DFT results

1. CaRuIrSi2 [I-4m2], neutral Si-on-Ru antisite, periodic cell with 25 atoms: r²SCAN density of states within about 0.4 eV of the Fermi level 0.387 states/eV per atom
2. A15 Cr3Rh [Pm-3n], Ru substituting for Rh, 1 in 8: HSE density of states within about 0.4 eV of the Fermi level 0.916 states/eV per atom
3. HfPtCuIn [F-43m]: LDA density of states within about 0.4 eV of the Fermi level 0.365 states/eV per atom
4. Hf6In2N [P-3m1]: rev-vdW-DF2 density of states within about 0.4 eV of the Fermi level 0.863 states/eV per atom